PBEsol+D3 run on SrMgSe2 (R-3m) finished: calculated band gap = 2.4 eV
rev-vdW-DF2 run on monoclinic Al2B4N5P (#8), (001)-plane biaxial strain: +1.6% finished: energy relative to the unstrained cell = 5.336 meV/atom, mean in-plane stress, positive in tension = 4.682 GPa
PET-OMAD-S (machine-learned potential) run on Hf2Si4C3Ge3 (P3m1) (remark: without LO-TO splitting) finished: highest zone-center phonon frequency = 709 cm⁻¹
PBEsol run on trigonal SSeZn2 (#156), (0001)-plane biaxial strain: +1.5% finished: static dielectric constant = 10
PBEsol run on tetragonal CoMnPd (#107) finished: mean Fermi velocity = 2.428 10⁵ m/s, largest spin moment on one atom = 2.949 μB
MACE-MPA-0 (machine-learned potential) run on Sr2PbNbO6 (I4/m) (remark: without LO-TO splitting) finished: highest zone-center phonon frequency = 696 cm⁻¹
PBEsol run on Mg3Zn5O8 (Cm), -1% uniaxial strain along [100] finished: hole mass (harmonic mean over directions) = 0.693 m_e, energy relative to the unstrained cell = 0.481 meV/atom, uniaxial stress, positive in tension = -1.150 GPa
revPBE run on Hf3TaS3Se5, sheet, +1% biaxial strain in its plane finished: density of states within about 0.2 eV of the Fermi level = 0.291 states/eV per atom